DFT results

Task: estimate the HISS result for a Si dangling bond (backed by two Si and one O) with Al in place of the Si near the interface of HfO2/SiO2 on Si(001) (0.5 Å into the Si from interface 4, the lower (001) face of Si against SiO2) (remark: one site in one model; a hybrid's energy for a metal is a doubtful reference; not checked against measurements).
Answer: passivation reaction energy (negative if exothermic) exchanging atoms with fcc Al and Si (Fermi level at mid-gap of Si) -0.76 eV

Task: estimate the HSE06 result for Al incorporated in place of trivalent Si (bonded to three C) near the interface between SiO2 and basal-plane 4H-SiC (0.8 Å into the 4H-SiC from interface 1, the Si face, (0001), of 4H-SiC against SiO2) (remark: one site in one model; a hybrid's energy for a metal is a doubtful reference; not checked against measurements).
Answer: passivation reaction energy (negative if exothermic) exchanging atoms with fcc Al and Si (Fermi level at mid-gap of 4H-SiC) -0.87 eV